r2SCAN meta-GGA predicts that Zr3NiO (Cmcm, orthorhombic) has a density ρ of 7.22 g/cm³, an energy above the convex hull of competing phases of -25 meV/atom, an E_coh per atom of 6.30 eV per atom and a total density of states (TDOS) at E_F of 0.63 per eV per atom.
Measurements on SrEr2S4 (Pnma) find a density of 5.47 g/cm³ (CaFe2O4 type, X-ray density). HSE06 hybrid DFT predicts that SrEr2S4 (Pnma, orthorhombic) has a density ρ of 5.44 g/cm³ and an energy above the convex hull of competing phases of -37 meV/atom.
r2SCAN meta-GGA predicts that LiAgF2 (R-3m) has a density ρ of 5.36 g/cm³, an energy above the convex hull of competing phases of 28 meV/atom and an E_coh per atom of 3.69 eV per atom.
DFT (PBEsol) predicts that VCrGeC (P-3m1, trigonal) has a density ρ of 6.96 g/cm³, an energy above the convex hull of competing phases of 7 meV/atom and a total density of states (TDOS) at E_F of 0.79 per eV per atom.